DFT results

| Formula | System | Theory | Remark | Result |
|---|---|---|---|---|
| aqueous oxidation of the Si-Si bond of SiH(OSiH3)2-SiH3 (a cluster model of silicon's native oxide) by H2O2 | explicit solvation by 3 extra waters, 1 molar etchant, oxidation in more than one elementary step | r2SCAN-D4/SMD//B3LYP-D4 | this method missed its lab check | Gibbs energy barrier at 25 °C (largest rise from the reactants or any minimum reached first) 55.6 kJ/mol; log10 of the Eyring rate per bond in s⁻¹ (25 °C, 1 mol/L of etchant) 3.0 |
| aqueous Ge(SiH3)(OH)2-SiH3 + HCl reaction (Ge–Si cleavage, SiGe cluster model) | reactants plus 3 explicit H2O, preformed etchant complex conc. 1 M, direct non-adduct route | ωB97M-V/SMD//B3LYP-D4 | this method missed its lab check; ωB97M-V's barriers for Ge and SiGe are far above those from measured etch rates | Gibbs energy barrier at 25 °C (largest rise from the reactants or any minimum reached first, even off the path) 151.8 kJ/mol; log10 of the Eyring rate per bond in s⁻¹ (25 °C, 1 mol/L of preassociated etchant) -13.8 |
| acid hydrolysis of the In–O bond in the In2O3 cluster model InF2(H2O)-OIn(OH)2(H2O) by aqueous H3O⁺ | extra explicit H2O: 3, etchant: 1 mol/L, reaction type: hydrolysis | r2SCAN-D4/SMD//B3LYP-D4 | this method missed its lab check; the metal has fewer neighbors than in many solids, so may react far more easily than its film; the metal may hold too few waters; ωB97M-V's barriers on metals are below measured ones; forms with a further bridge, which can be much lower, were left out | Gibbs energy barrier at 25 °C (largest rise from the reactants or any minimum reached first) 48.0 kJ/mol; log10 of the Eyring rate per bond in s⁻¹ (25 °C, 1 mol/L of etchant) 4.4 |
| aqueous cleavage of the Si-O bond of Si(CH2SiH3)(OH)2-OSiH3 (a cluster model of a low-k film or a silane's monolayer) by H3PO4 | associative alternative to the lowest reaction path identified, at 1 M etchant with 3 more explicit waters | LC-ωPBE-D3(BJ)/SMD//B3LYP-D4 | this method missed its lab check | Gibbs energy barrier at 25 °C (largest rise from the reactants or any minimum reached first) 82.2 kJ/mol |
| bond-breaking attack of water aided by ethylenediamine on the Si–Si bond of the Si model cluster Si(SiH3)F2-SiH3 in aqueous solution | 1 M etchant, 3 more waters treated explicitly, associative channel | LC-ωPBE-D3(BJ)/SMD//B3LYP-D4 | this method missed its lab check | Gibbs energy barrier at 25 °C (largest rise from the reactants or any minimum reached first) 49.2 kJ/mol; log10 of the Eyring rate per bond in s⁻¹ (25 °C, 1 mol/L of etchant) 4.2 |
| the aqueous cleavage of the Si-O bond of Si(NH2)3-OSiH3 (a cluster model of silicon oxynitride) by water | 3 further explicit waters, in pure water, an alternative to the lowest path found, associative path | PBE0-D3(BJ)/SMD//B3LYP-D4 | this method missed its lab check | Gibbs energy barrier at 25 °C (largest rise from the reactants or any minimum reached first) 82.2 kJ/mol |
| acid hydrolysis of the Si–O bond in the SiO2 cluster model Si(OH)3-OSiH3 by aqueous H3O⁺ | associative alternative to the lowest reaction path identified, at 1 M etchant with 3 more explicit waters | PBE0-D3(BJ)/SMD//B3LYP-D4 | this method missed its lab check; probably too high, as the hydronium must stay beside the bond | Gibbs energy barrier at 25 °C (largest rise from the reactants or any minimum reached first) 90.3 kJ/mol |
| Ge–Ge scission by HF in aqueous media (germanium modeled as the GeH2(GeH3)–GeH3 cluster) | with 3 extra water molecules treated explicitly, 1 mol L⁻¹ etchant, direct pathway involving no adduct | LC-ωPBE-D3(BJ)/SMD//B3LYP-D4 | this method missed its lab check; ωB97M-V's barriers for Ge and SiGe are far above those from measured etch rates | Gibbs energy barrier at 25 °C (largest rise from the reactants or any minimum reached first) 170.1 kJ/mol; log10 of the Eyring rate per bond in s⁻¹ (25 °C, 1 mol/L of etchant) -17.0 |
| aqueous cleavage of the Si-Si bond of SiH(NH2)2-SiH3 (a cluster model of silicon-rich nitride) by OH⁻ | 1 M etchant, 3 more waters treated explicitly, associative channel | ωB97M-V/C-PCM//B3LYP-D4 | this method missed its lab check | Gibbs energy barrier at 25 °C (largest rise from the reactants or any minimum reached first) 44.0 kJ/mol; log10 of the Eyring rate per bond in s⁻¹ (25 °C, 1 mol/L of etchant) 5.1 |
| water-induced Ge–Si bond scission in aqueous GeF3-SiH3 (a molecular model of SiGe) | in neat water with 3 additional explicit waters, associative route | r2SCAN-D4/SMD//B3LYP-D4 | this method missed its lab check; ωB97M-V's barriers for Ge and SiGe are far above those from measured etch rates | Gibbs energy barrier at 25 °C (largest rise from the reactants or any minimum reached first) 159.8 kJ/mol; log10 of the Eyring rate per bond in s⁻¹ (25 °C, in pure water) -15.2 |
| the aqueous oxidation of the Si-P bond of SiH2(OH)-PH2 (a cluster model of phosphorus-doped silicon) by H2O2 | 3 further explicit waters, etchant at 1 mol/L, an alternative to the lowest path found, multistep oxidation | ωB97M-V/C-PCM//B3LYP-D4 | this method missed its lab check; probably too high, as this functional overestimates saddles with a long O-O bond | Gibbs energy barrier at 25 °C (largest rise from the reactants or any minimum reached first) 121.7 kJ/mol |
| the aqueous cleavage of the Si-O bond of SiF3-OSiH3 (a cluster model of SiO2) by H2F3⁻ | 3 further explicit waters, etchant at 1 mol/L, associative path | r2SCAN-D4/SMD//B3LYP-D4 | this method missed its lab check | Gibbs energy barrier at 25 °C (largest rise from the reactants or any minimum reached first) 26.0 kJ/mol; log10 of the Eyring rate per bond in s⁻¹ (25 °C, 1 mol/L of etchant) 8.2 |
| aqueous TaO(OH)2-OTaO(OH)2 + HCl reaction (Ta–O cleavage, Ta2O5 cluster model) | extra explicit H2O: 3, etchant: 1 M and pre-associated, path: alternative to the lowest found, first step: metal binds the incoming group | ωB97M-V/SMD//B3LYP-D4 | this method missed its lab check; rough, as a constrained structure stands in for a saddle; the metal has fewer neighbors than in many solids, so may react far more easily than its film; the metal may hold too few waters; ωB97M-V's barriers on metals are below measured ones; forms with a further bridge, which can be much lower, were left out | Gibbs energy barrier at 25 °C (largest rise from the reactants or any minimum reached first) 46.9 kJ/mol |
| Si–N bond cleavage in Si(CH3)(OH)2-NHSiH3 (a cluster model of SiCN) by HF together with H3O⁺ in aqueous solution | explicit solvation by 3 extra waters, 1 molar etchant in preassociated form, associative channel | LC-ωPBE-D3(BJ)/SMD//B3LYP-D4 | this method missed its lab check; ωB97M-V's Si-N barriers are far below those from measured etch rates | Gibbs energy barrier at 25 °C (largest rise from the reactants or any minimum reached first) 23.8 kJ/mol; log10 of the Eyring rate per bond in s⁻¹ (25 °C, 1 mol/L of preassociated etchant) 8.6 |
| aqueous oxidation of the Si-As bond of SiH2(OH)-AsH2 (a cluster model of arsenic-doped silicon) by H2O2 | 3 additional explicit water molecules, 1 M etchant, stepwise oxidation, alternative to the lowest pathway found | LC-ωPBE-D3(BJ)/SMD//B3LYP-D4 | this method missed its lab check | Gibbs energy barrier at 25 °C (largest rise from the reactants or any minimum reached first) 144.4 kJ/mol |
| aqueous cleavage of the Si-Cl bond of Si(OSiH3)(OH)2-Cl (a cluster model of SiO2 with leftover Cl) by F⁻ | 1 M etchant, 3 more waters treated explicitly, associative channel | ωB97M-V/SMD//B3LYP-D4 | this method missed its lab check | Gibbs energy barrier at 25 °C (largest rise from the reactants or any minimum reached first) 23.5 kJ/mol; log10 of the Eyring rate per bond in s⁻¹ (25 °C, 1 mol/L of etchant) 8.7; log10 of the second-order Eyring rate constant per bond in L mol⁻¹ s⁻¹ (25 °C, dilute limit) 8.7 |